DFT results

- C at the Mo Σ3 (112) symmetric tilt GB with [1-10] tilt axis (bcc), one solute atom per 0.73 nm²: DFT-PBEsol (remark: only its sign in r2SCAN was checked against measurements) free-surface minus interface segregation energy per solute atom (Rice-Wang, negative = embrittling), with the solute at its as-cleaved surface site 0.13 eV